With r2SCAN+SOC, we obtain for neutral Sn(Ir) (4-fold site) in tetragonal BaIr2GaSn (P4/nmm, No. 129) (30-site supercell) a density of states N(E) averaged over approximately E_F ± 0.4 eV of 0.536 states/eV per atom.

Calculations on Pd substituting for Ir in Sc3Ir3Ge2Si (P31m) (1 in 9) with HSE06 yield a density of states N(E) averaged over approximately E_F ± 0.4 eV of 0.234 states/eV per atom.

Calculations on orthorhombic Y2Co3RhB4C2 (C222, No. 21) with SevenNet-0 (machine-learned potential) yield a shear sound speed (polycrystalline) of 2.845 km/s and an elastic-constant Debye temperature T_D of 427.1 K.

Calculations on a sheet of TiSnSe4 (C2/m) (1 layer) with vdW-DF-C09 yield a calculated energy gap of 0.0 eV.

With HSEsol, we obtain for trigonal Ca2CdO3(10-10) (P-3m1, No. 164) (11.7 Å thick) a calculated energy gap of 1.8 eV.

With r²SCAN, we obtain for the (100) surface of ZrTa2N (P4/nmm) (9.9 Å film) a calculated energy gap of 0.0 eV.

With r²SCAN, we obtain for neutral In(Au) in hexagonal SrAu2In (P63/mmc, No. 194) (32-site supercell) a density of states N(E) averaged over approximately E_F ± 0.4 eV of 0.435 states/eV per atom.

Calculations on Re substituting for Mo (next to 6 S) in MoVS3Te (P-6m2) (1 in 6) with PET-OMat-S (machine-learned potential) (remark: doubtful: it includes the strain energy of another functional's geometry) yield a substitutional energy of 1.4 eV.

With DD-r2SCANH, we obtain for Ca(Mg) in rhombohedral MgHgO2 (R-3m, No. 166) (1 out of 13) a calculated widest gap in the density of states around E_F of 4.247 eV and a calculated HOMO-LUMO energy gap ΔE_HL of 4.247 eV.

With optB86b-vdW, we obtain for the (010) surface of IrSnSe (P21/c) (9.5 Å film) a calculated energy gap of 0.0 eV.

With rev-vdW-DF2, we obtain for monoclinic Sc6AsS5(010) (C2/m, No. 12) (16.5 Å thick) (remark: doubtful: it includes the strain energy of another functional's geometry) a surface formation energy of 1.3 J/m2.

Calculations on monoclinic MgCd3HgTe5(010) (Cm, No. 8) (4.6 Å thick) with r²SCAN yield a surface formation energy of 0.2 J/m2.

Calculations on Hf(Sc) in cubic ScCoNiGa (F-43m, No. 216) (1 out of 8) with r²SCAN (remark: doubtful: two programs disagree under PBEsol) yield a total spin moment per cell of 9.223 μB.

Calculations on Nb(Mo) (site 3 of 3) in tetragonal WMo6 (I4/mmm, No. 139) (3.33% Nb-doped) with PBEsol yield a density of states N(E) averaged over approximately E_F ± 0.4 eV of 0.591 states/eV per atom.

Calculations on an isolated sheet of monoclinic ZrPt2Se5Te (Cm, No. 8) (number of layers: 2) with rVV10 (remark: doubtful) yield a conduction band minimum below the vacuum level of 4.7 eV.

With PBEsol, we obtain for Na(Ca) (site 3 of 3) in breyite (monocalcium silicate) (P-1, No. 2) (1 out of 6) a total spin moment per cell of 1 μB and a maximum site-projected spin moment of 0.210 μB.